Calculated properties

- In2GaAlO6 (R3): SevenNet-l3i5 (machine-learned potential) average volume per atom 11.0 Å3/atom
- ilmenite cadmium metastannate, under uniaxial strain of +0.8% in the [0001] direction: HSE06@PBE calculated direct band gap 2.736 eV; vs lab value: unstrained CdSnO3 (ilmenite, R-3): band gap 3.07 eV
- PbHgTe2 (R-3m): WC density of states N(E) averaged over approximately EF ± 0.2 eV 0.361 states/eV per atom, ⟨vF⟩ 6.354 10⁵ m/s
- Cu2Co5Ni (P4/mmm): PET-OMat-S (machine-learned potential) average volume per atom 11.1 Å3/atom
- zinc-blende gallium mononitride (F-43m): GGA-PBE static dielectric constant ε0 11.1; vs lab value: static permittivity 9.3 (zincblende)
- ordered Cd0.75Hg0.25S (P3m1): GGA-PBEsol calculated direct band gap 0.507 eV
- MnAl4 (Im-3m): GGA-PBE density of states N(E) averaged over approximately EF ± 0.4 eV 0.449 states/eV per atom, largest atomic spin magnetic moment 0.953 μB
- anatase hafnium(IV) oxide, (001) plane strained biaxially by -0.5%: GGA-PBEsol lattice parameter a 3.953 Å, cell length c 10.53 Å, density ρ 8.497 g cm⁻³, mean NN distance 2.042 Å, shortest Hf–X distance (X in the first shell) 2.042 Å, maximum first-shell bond length around hafnium 2.121 Å; vs lab value: unstrained HfO2 (tetragonal, P42/nmc): density 10010 kg/m³, or 10.01 g/cm³
- ordered HgSe0.5Te0.5 (R3m): GGA-PBEsol (remark: doubtful) Debye temperature ΘD from the average sound velocity 131.8 K
- CrMoN2 (P63/mmc): MACE-MPA-0 (machine-learned potential) bulk modulus B0 394 GPa
- Ru4IrCu3Al6 (Amm2), (001) plane strained biaxially by +0.5%: GGA-PBEsol density of states N(E) averaged over approximately EF ± 0.4 eV 0.505 states/eV per atom, elastic strain energy 0.749 meV per atom, ⟨σ∥⟩ (tension positive) 1.828 GPa
- ZrGeTe (P4/nmm), ε = +2.4% along [001], all other strain components zero: PET-OMat-S+D3(BJ) (machine-learned potential) elastic strain energy 5.372 meV per atom, σ (uniaxial, tension positive) 3.111 GPa
- calcite-type vanadium(III) borate, (0001) plane strained biaxially by -0.5%: SCAN largest atomic spin magnetic moment 1.898 μB
- CsHg4As3 (P4/mmm): PET-OMat-S (machine-learned potential) E_form 0.01 eV/atom
- BeCe2As2Te (P-6m2), at 6 GPa: GGA-PBEsol magnetic moment 0.29 μB/atom
- La2ScAl3O9 (Cmmm): GGA-PBE average volume per atom 10.6 Å3/atom